First-principles data

Calculations on a 2-atom Al cluster on β-Si3N4(10-10) with 4.5 NH2 and 4.5 NH per nm² (lowest heaped or upright form) with r2SCAN+rVV10 (remark: may include a change of the surface itself; an atom lies within the surface) yield a shortest Al-Al internuclear distance in the cluster of 2.54 angstrom, a minimum distance to surface N atoms of 2.10 angstrom, an overall charge state of the cluster from Bader charge analysis of 0.31 e, a cluster-projected net spin moment, Hirshfeld scheme of 0.0 Bohr magnetons and an E_adh (vs. isolated cluster at its as-adsorbed geometry, positive if bound) of 1.67 eV.
With PBE0-D3(BJ)/SMD//B3LYP-D4, we obtain for Si-N bond scission by aqueous NH3 in Si(OH)3-NH2 (a model cluster for Si3N4) (3 additional explicit water molecules, 1 M etchant, associative mechanism) (remark: this method missed its lab check) a free energy of the pre-reaction complex with respect to the isolated reactants at 25 °C of 7.2 kJ/mol, a Gibbs free energy of the first transition state (Si-N bond formation) relative to the separated reactants at 25 °C of 49.3 kJ/mol, a ΔGIM relative to the sum of the isolated reactants (adduct intermediate, T = 25 °C) of 30.2 kJ/mol, a G_rel(TS2) at 25 °C (Si–N bond rupture, isolated reactants = 0) of 50.4 kJ/mol and a Gibbs energy ΔG of the post-reactive complex relative to the reactants at infinite separation (25 °C) of 1.0 kJ/mol.
With r2SCAN meta-GGA, we obtain for a Zn atom (bonded to 4 O; 3.88 Å from the defect) at an O vacancy (charge 0; the missing O was bonded to 2 In and 1 Ga; nearest metals In at 1.6 Å, Ga at 1.7 Å, In at 2.2 Å, In at 3.1 Å and Zn at 3.5 Å) in amorphous oxide with a metal composition of In:Ga:Zn = 3:1:1 (remark: such values missed their lab check; a learned potential made the glass) a ⁶⁷Zn NQCC (C_Q) of 22.0 MHz and an asymmetry parameter of the nuclear quadrupole interaction of 0.63.
With RPBE//rev-vdW-DF2, we obtain for adsorbed CH3C(CH3)NH on Al-terminated Ni2Al3(10-11) (remark: the same calculation in rev-vdW-DF2 missed its lab check) an adsorption energy E_ads (negative = bound) of -1.36 eV and an E_f [CH4(g)/NH3(g)/H2(g) reference] of 2.12 eV.
Calculations on the point defect Cl_O in monoclinic zirconium(IV) oxide (space group P21/c) (at the O site with 3 Zr neighbors (average distance 2.09 Å), spin moment 0 μB in the +1 charge state and 1 μB in the 0 charge state) with HISS (remark: from an extrapolated curve; such values missed their lab check) yield a lattice relaxation energy in charge state 0, starting from the relaxed structure of charge state +1 of 0.77 eV and a S (q = 0, from the q = +1 geometry) of 15.
Calculations on Al on Zn's site next to N on Te's site in ZnTe (space group F-43m) (charge 0, C3v symmetry, local vibrational mode: the 2nd highest of 4 found about its light atoms, 2-fold degenerate) with r2SCAN meta-GGA (remark: further local modes may be missing) yield a harm. freq. of 447 cm⁻¹, a harmonic wavenumber for a supercell of 64 lattice sites with single-k-point sampling of 449 cm⁻¹ and a ν̃_harm (¹⁴N → ¹⁵N at the defect's N) of 433 cm⁻¹.
With r2SCAN meta-GGA, we obtain for an O atom (bonded to 3 In; 3.95 Å from the defect) at an O vacancy (charge 0; the missing O was bonded to 2 In and 1 Ga; nearest metals Ga at 1.6 Å, In at 2.0 Å, In at 2.6 Å, In at 3.1 Å and In at 3.4 Å) in amorphous indium-gallium oxide (2:1 In:Ga) (remark: not checked against measurements; a learned potential made the glass; with the core hole its sign may differ) an initial-state O 1s core-level shift (CLS) from the mean O binding energy in the defect-free film of -0.55 eV and an initial-state O 1s core-level shift (CLS) from the same atom's binding energy in the pristine structure of 0.15 eV.
With r2SCAN+rVV10, we obtain for the reaction InMe3 → InMe2* + Me* (dissociative adsorption) on bare rutile TiO2(110) (1.15 nm² surface cell) (remark: sensitive to the slab's thickness) a transition-state interatomic distance of the In–O bond made in the reaction of 2.39 angstrom, a transition-state interatomic distance of the C–Ti bond made in the reaction of 2.48 angstrom, a d(In–C) at the TS (bond cleaved) of 2.31 angstrom and a lower bound on the imaginary frequency of the transition state of 86 cm⁻¹.
Calculations on interstitial C near the interface of amorphous Al2O3 on amorphous InGaZn4O7 (0.1 Å into the amorphous Al2O3 from interface 2, bonded to 2 O + 1 Zn at charge +3, bonded to 1 Ga + 1 O + 1 Zn at charge 0) with TASK (remark: one site in one model; a metastable level in HSE06; includes a wider rearrangement of the stack; the same calculation in HSE06 missed its lab check) yield an ε(+1/0) − E_VBM, a-InGaZn4O7 of 2.10 eV.
With PBEsol ΔSCF on r2SCAN geometries, we obtain for a vacancy of As next to interstitial H in zinc-blende AlAs (space group F-43m) (charge -2, atom: As with 4 Al at 2.44 to 2.91 Å, 2.2 Å from the defect) (remark: such values missed their lab check; one k-point can split like atoms by about 0.3 eV) an As 3d core-level binding energy shift from the defect-free crystal of -0.97 eV.
Calculations on gaseous PdH(hfac) (name: (hexafluoroacetylacetonato)hydridopalladium) with binary-encounter-Bethe (BEB) theory on Hartree-Fock orbitals with an ωB97M-V threshold (remark: not checked against measurements) yield a total electron impact ionisation cross-section at 10 eV of 0.0410 Å², a total electron impact ionisation cross-section at 12 eV of 0.301 Å², a total electron impact ionisation cross-section at 15 eV of 1.06 Å², a total electron impact ionisation cross-section at 20 eV of 3.35 Å², a total electron impact ionisation cross-section at 30 eV of 9.16 Å² and a total electron impact ionisation cross-section at 50 eV of 15.8 Å².
With DD-PBE0 on HSE06 geometries, we obtain for Y on Hf's site next to interstitial H in HfZrO4 (space group Pc) (polar orthorhombic phase, Hf and Zr in alternate (001) planes, charge +1, spin 1/2, about C1 symmetry, nucleus: Hf with 7 O at 2.07 to 2.16 Å and 1 H at 2.42 Å, 3.22 Å from the atom with the most spin) a ∫(ρ↑ − ρ↓) dV over the atom's Voronoi cell of -0.005 electrons.
Calculations on an O atom (bonded to 1 Ga and 3 Zn at 2.03 to 2.12 Å) in amorphous Ga-Zn oxide (Ga:Zn = 1:5) (defect-free, quenched sample 6) with LAK on r2SCAN geometries (remark: such values missed their lab check; a learned potential made the glass) yield a ¹⁷O quadrupolar coupling constant C_Q of 2.99 MHz.
Calculations on one nitrogen atom introduced into the amorphous Ta50C25N25 structure (averaged over cells, excluding ZPE) with PBEsol on rescaled r2SCAN geometries (remark: not checked against measurements; a most stable site has a host atom moved to another place, and a lower one may have been missed; a cell of the glass isn't fully settled; the settled glass's own saddles weren't calculated, which makes the barrier unsure; leaves out a cell with no converged saddle; exchange with the host's own atoms wasn't searched, and may be easier; for H in metallic glasses such barriers are mostly above the measured ones; a learned potential made the glass) yield a diffusion energy barrier of 3.27 eV.
Calculations on gaseous Mo(CO)5(SMe2)⁺ (doublet, cation of: pentacarbonyl(dimethyl sulfide)molybdenum) with ωB97X-D3(BJ) yield a center-to-ligand d_min(Mo–C) of 2.082 angstrom, a longest Mo–C distance from the central atom to a ligand of 2.120 angstrom, a Mo–S distance of 2.467 angstrom, a minimum C-Mo-C angle of 86 °, a widest angle at molybdenum between two Mo–C bonds of 179 ° and a C-Mo-S bond angle (min.) of 89 °.
With RPBE on r2SCAN geometries, we obtain for Si diffusion via vacancies in AlIr (space group Pm-3m) (on the Ir sublattice, in a pair with one Ir vacancy) (remark: not checked against measurements; an upper bound; activation energies built on it missed their lab check) a barrier to long-range 3D migration of 3.45 eV and a highest saddle-point energy for solute jumps, relative to the most stable solute–vacancy pair of 0.77 eV.
With r2SCAN ΔSCF on r2SCAN+rVV10 geometries, we obtain for a Mg atom (bonded to 3 C, and to 3 O of the surface) of intact adsorbed MgCp2 on bare monoclinic HfO2(-111) (coverage 0.76 per nm²) (remark: its lab check passed, but had no case like this; partly dissociated, with a bond stretched by over 18%; its calibration, in a metal, may not carry over) a Mg 2p3/2 core-level binding energy (CLBE, from the surface's pre-adsorption vacuum level, aligned to one measured peak) of 55.43 eV.
With r2SCAN on HSE06 geometries, we obtain for the V_Ga–Be_Ga center in wurtzite gallium mononitride (space group P63mc) (charge -1, spin 3/2, about C1 symmetry, nucleus: N with 1 Be at 1.76 Å and 2 Ga at 1.93 Å, with the most spin) (remark: in a test radical the isotropic part was over 25% off the all-electron value) an a_iso(¹⁴N) of 18.8 MHz and a ¹⁴N anisotropic hyperfine constant b (A∥ = a + 2b) of 12.8 MHz.
With transition-state theory on r2SCAN+rVV10 with RPBE's prefactor, we obtain for a single Pd adatom at an A step (with a square microfacet) of Co(0001) (remark: this method missed its lab check on barriers; only a scale, as the barrier is under 3 kT) a Γ_hop per path on the terrace at 400 °C of 1e+11 s⁻¹.
With r2SCAN meta-GGA, we obtain for interstitial In (In_i) diffusion in hafnium(III) nitride (space group Fm-3m) a Bader charge of In in the lowest-energy configuration of -0.82 e, a local magnetic moment on In in the most stable configuration of 0 Bohr magnetons, a defect-induced volume change upon relaxation, lowest-energy state of 31.5 Å^3, a d_min(In-N) in the lowest-energy configuration of 2.02 angstrom and a d_min(In-Hf) in the lowest-energy configuration of 2.48 angstrom.
With r2SCAN-D4//ωB97X-D3(BJ), we obtain for the complex formed between RhCl3 and GeH3 prior to the gas-phase abstraction yielding RhCl2 and GeH3Cl (total electron spin 1/2) (remark: not checked against measurements; a ground state's spin is unsure) a ΔH(298 K) relative to separated reactants of -257.3 kJ/mol.
With HSE06 on r2SCAN geometries, we obtain for a Ga atom (bonded to 4 O; 3.20 Å from the defect) at an O vacancy holding two H (charge +2; as one H on metal and a hydroxyl; the missing O was bonded to 4 Zn; nearest metals Zn at 1.8 Å, Zn at 2.1 Å, Zn at 2.7 Å, Zn at 2.9 Å and Ga at 3.5 Å) in amorphous oxide with a metal composition of In:Ga:Zn = 1:3:6 (remark: such values missed their lab check; a learned potential made the glass) a ⁷¹Ga quadrupole coupling constant (C_Q) of -16.7 MHz.
With G0W0@ωB97X-D3(BJ)//ωB97X-D3(BJ), we obtain for gaseous GaMe2Ph (name: dimethyl(phenyl)gallium) (remark: not checked against measurements) a binding energy of occupied level 14, counted from the highest, with levels of like energy grouped of 23.1 eV, a binding energy of occupied level 15, counted from the highest, with levels of like energy grouped of 23.4 eV, a binding energy of occupied level 16, counted from the highest, with levels of like energy grouped of 25.3 eV, a binding energy of occupied level 17, counted from the highest, with levels of like energy grouped of 25.4 eV and a binding energy of occupied level 18, counted from the highest, with levels of like energy grouped of 26.1 eV.
With r2SCAN meta-GGA, we obtain for an O atom (bonded to 2 In and 2 Zn; 3.83 Å from the defect) at interstitial H (charge +1; as a hydroxyl; nearest metals Zn at 2.2 Å, Zn at 2.4 Å, Zn at 2.4 Å, Zn at 2.7 Å and In at 2.7 Å) in amorphous indium-zinc oxide (1:5 In:Zn) (remark: such values missed their lab check; a learned potential made the glass; includes a lasting rearrangement of the glass) a ¹⁷O quadrupolar coupling constant C_Q of -2.94 MHz and an asymmetry parameter of the nuclear quadrupole interaction of 0.32.
With binary-encounter-Bethe (BEB) theory on G0W0 levels//ωB97X-D3(BJ), we obtain for gaseous SrMe (name: methylstrontium) (remark: this method missed its lab check) a σ_max (total electron-impact ionization) of 10.1 Å².
Calculations on rock-salt MgO with 4 Ba for Mg in 16 formula units (one quasi-random cell, stress-free, space group P1, pseudocubic axes a ≤ b ≤ c, single domain at 0 K and fixed strain) with DFT-LDA (remark: not checked against measurements; the rock-salt cell is probably only metastable; the rock-salt cell is partly reconstructed; r2SCAN+rVV10 misses the rise in permittivity seen in real (Be,Mg)O films) yield a large-signal εr (E ∥ c, ±1 MV/cm) of 14.7, a P(1 MV/cm) − P(0) along c in the stiffer sense of 1.18 μC/cm2, an electrostatic energy density stored under a c-axis field of 1 MV/cm in the stiffer sense of 0.58 J/cm³, a field-induced polarization at 1 MV/cm along c (softer field polarity) of 1.25 μC/cm2 and a U_stored (E = 1 MV/cm, E ∥ c, softer polarity) of 0.63 J/cm³.
Calculations on Pb-substituted perovskite BaTiO3 (4 Pb on Ba sites per 8 formula units) (quasi-random site occupation (one cell), zero-stress geometry) with HSE06 on r2SCAN+rVV10 geometries (remark: not checked against measurements) yield an E − 0.5 E(perovskite BaTiO3) − 0.5 E(perovskite PbTiO3) of 22.4 meV per formula unit.
Calculations on Ca diffusion via vacancies in dititanium nitride (space group P42/mnm) (on the Ti sublattice, in a pair with one Ti vacancy) with r2SCAN meta-GGA (remark: not checked against measurements) yield a vacancy–solute binding energy, positive for attraction of 0.35 eV.
With r2SCAN meta-GGA, we obtain for MgZnO2 (Pmc2₁) with 12.5% W substitution for Mg (2.6×10²¹ cm⁻³) (chemically ordered alloy, periodic neutral impurities, r2SCAN lattice of the undoped host, spin-orbit coupling neglected) (remark: not checked against measurements; the host is distorted throughout the cell; one dopant per cell can't show mixed charge states) a free carriers per dopant in the host bands of 0.00.
Calculations on vanadium on the Al site in Al7ScN8 (space group Cm) (ordered-alloy cell, site 2a, N coordination number 4, mean interatomic distance to these N atoms 1.91 Å) with HSE06 hybrid DFT (remark: this method missed its lab check on levels) yield an emission FWHM at 300 K for electron capture in charge state +1 of 0.69 eV.
Calculations on the reaction C2H2* → 2 CH* on Al-terminated D023-ZrAl3(110) with rev-vdW-DF2 (remark: not checked against measurements) yield a ΔE_rxn (species adsorbed separately) of 0.13 eV.
Calculations on an ordered monolayer of the sulfonic acid C18H38O3S (R-SO3H → RSO3* + H*, R = octadecyl, H* on a surface anion) on adsorbate-free β-phase Ga2O3(010) with optB88-vdW on rev-vdW-DF2 geometries (remark: not checked against measurements; the uncoated surface has a lower, rebuilt form; a small difference, which magnifies errors) yield a grafting energy per additional molecule between grafting densities of 1.46 and 2.91 nm⁻² (negative = favourable) of -4.7 eV and a grafting energy per additional molecule between grafting densities of 2.91 and 4.37 nm⁻² (negative = favourable) of -4.6 eV.